Q: What does AM05 give for TaVAu6 in Cmmm?
A: The average DOS within approximately ±0.2 eV of the Fermi level is 0.763 states/eV per atom, the degree of spin polarisation around EF is 49.22 % and the maximum spin magnetic moment on a single atom is 2.145 μ_B.

Task: estimate the DFT-HSE06 result for A15 niobium-germanium (+1.5% uniaxial strain along [001]).
Answer: average DOS within approximately ±0.2 eV of the Fermi level 0.893 states/eV per atom

Task: estimate the DFT-r2SCAN result for Mn2CoGe in F-43m (+1.5% shear strain between [110] and [001]) (remark: doubtful: the run may have ended in a false, metastable or unconverged electronic or spin state).
Answer: average DOS within approximately ±0.2 eV of the Fermi level 0.450 states/eV per atom, average electron speed at the Fermi level 4.261 10⁵ m/s, degree of spin polarisation around EF -17.46 %, maximum spin magnetic moment on a single atom 3.839 μ_B, strain-induced change in total energy 0.698 meV per atom and shear stress σs 1.090 GPa

Q: What does DFT-r2SCAN give for MoTiC in Pmn21, no. 31?
A: The average DOS within approximately ±0.2 eV of the Fermi level is 0.307 states/eV per atom, the orientationally averaged unscreened plasma frequency is 1.596 eV and the direction-averaged ρλ is 60.20 10⁻¹⁶ Ω m².